4H-SiC [#186], silicon vacancy neighboring a hydrogen interstitial defect | HSE06 (remark: v_Si–H_i can rearrange into a lower defect; another spin is within 0.1 eV) | net spin moment (charge -1) 2 μB
Cu2BeSiS4 [#121], chromium-for-copper substitution, at the chemical potential limit most favorable to the defect | r²SCAN with HSE06 band edges (remark: further charges may be stable) | formation energy with Fermi level in mid gap 1.57 eV
α-Al2O3, lithium-for-aluminum substitution | PBE0 (remark: the host may rearrange around Li_Al(+2); the host may rearrange around Li_Al(+1)) | transition level above valence band (+2/+1) 0.63 eV
Co7Ni(111) [#225], terminated by 4 Co, with Co3Ni beneath | r2SCAN | work function 5.1 eV
Mg2Cd3TeS4 [#119], fluorine-for-sulfur substitution, 4f site at (0, 0.5, 0.64), at the chemical potential limit giving the lowest defect formation energy | r²SCAN+rVV10 with HSE06 band edges | formation energy with Fermi level in mid gap 1.47 eV
Na2Mn3Cl8(0001) [#166], Na-terminated, with 4 Cl beneath | r²SCAN+U | tensile surface stress averaged over directions -0.6 N/m
Ruddlesden–Popper Ba3Sn2O7, barium vacancy, Wyck. 4e, frac. coords [0, 0, 0.19] | r²SCAN with HSE06 band edges (remark: further charges may be stable) | emission width at 300 K (electron capture at charge -1) 0.57 eV
cubic ZnTe, chlorine-for-tellurium substitution neighboring a nitrogen-for-tellurium substitution | HSE06 (remark: the host may rearrange around Cl_Te–N_Te(-2); the host may rearrange around Cl_Te(-1)) | binding energy (positive if they attract) (Fermi level at the conduction band's bottom) -0.01 eV
monoclinic ZrO2 [#14], gallium-for-zirconium substitution neighboring a tantalum-for-zirconium substitution | PBE0 (remark: the host may rearrange around Ga_Zr–Ta_Zr(+2)) | transition level above valence band (+2/+1) 0.75 eV
chalcopyrite AgGaSe2, gallium antisite on the selenium site | HSE06 (remark: further charges may be stable) | transition level above valence band (+3/+1) 0.17 eV | transition level below conduction band (+3/+1) 1.27 eV | transition level above valence band (+1/0) 0.84 eV | transition level below conduction band (+1/0) 0.60 eV | transition level above valence band (0/-1) 1.18 eV | transition level below conduction band (0/-1) 0.26 eV
MgAl2S4 [#166], nitrogen-for-sulfur substitution, Wyckoff 6c, x = 0, y = 0, z = 0.12, in the chemical potential limit that most favors the defect | r²SCAN+rVV10 with HSE06 band edges (remark: further charges may be stable) | formation energy with Fermi level in mid gap 1.22 eV
Cs3Tb2DyS6 [C2/m], Cs vacancy, site 4g at 0 0.33 0 | r²SCAN+rVV10 with HSE06 band edges (remark: further charges may be stable; 4f levels left out) | transition level above valence band (0/-1) 0.35 eV | transition level below conduction band (0/-1) 2.64 eV
MgSe2O5(110) [#60], O-terminated, with Mg beneath, from the bulk band edges | HSE06 | electron affinity 2.7 eV
Ba3F8 [Cm], (100) surface, ending in 2 F over F and 2 F and, on the other side, ending in 2 F over F and Ba | r2SCAN | mean surface energy 0.28 J/m² | mean tensile surface stress averaged over directions 0.0 N/m
ZnV2O6 [Pbcn], O vacancy, site 8d at 0.08 0.12 0.6 | r²SCAN with HSE06 band edges (remark: further charges may be stable) | emission width at 300 K (hole capture at charge +1) 0.58 eV
Sr2Hf3O8 [#12], strontium interstitial, at the chemical potential limit most favorable to the defect | r²SCAN with HSE06 band edges (remark: further charges may be stable) | formation energy with Fermi level at valence band top (charge +2) -5.95 eV | formation energy with Fermi level at valence band top (charge +1) -1.09 eV
La3AlVS7 [P63], (11-20) surface, ending in La over LaS2, from the bulk band edges | r2SCAN | ionization potential 3.2 eV
Al5C3N [P63/mmc], (0001) surface, ending in AlN over Al, from the bulk band edges | r2SCAN | ionization potential 4.8 eV
Ti6In2N(101) [#139], Ti-terminated, with Ti2In beneath | r2SCAN | outer atoms move out from slab middle (Ti) -0.04 Å
BaNiCo3O8 [R-3m] | r2SCAN | net moment 0.1 μB per atom
CaBi2PdO6 [R3], (10-14) surface, ending in O over 2 O, from the bulk band edges | HSE06 | ionization potential 4.8 eV
BaCuSeF [#129], nickel-for-copper substitution | r²SCAN with HSE06 band edges | transition level above valence band (+1/0) 0.78 eV | transition level below conduction band (+1/0) 1.77 eV | transition level above valence band (0/-1) 1.51 eV | transition level below conduction band (0/-1) 1.04 eV
zircon-type ScPO4 [#141], scandium interstitial, at the chemical potential limit most favorable to the defect | r²SCAN with HSE06 band edges | formation energy with Fermi level at valence band top (charge +3) -5.61 eV | formation energy with Fermi level at valence band top (charge +2) -1.93 eV | formation energy with Fermi level at valence band top (charge +1) 2.44 eV | formation energy with Fermi level at valence band top (charge 0) 7.28 eV
Zr3Cr2Ga6(001) [#59], terminated by 2 Ga, with 2 Zr, 2 Ga and Zr beneath | r2SCAN | outer atoms move out from slab middle (Ga) -0.18 Å